Calculated properties

Compound; Symmetry; Case; Theory; Remark; Equilibrium activation energy for diffusion by the interstitial mechanism, relative to its most stable site (Ta-rich limit) [eV]; Equilibrium activation energy for diffusion by the interstitial mechanism, relative to its most stable site (N-rich limit) [eV]
tantalum(III) nitride (TaN); P-6m2, hexagonal; V solute, rich limits set by the pure elements or spontaneous vacancies, ignoring other compounds; PBEsol on r²SCAN geometries; not checked against measurements; 12.00; 14.67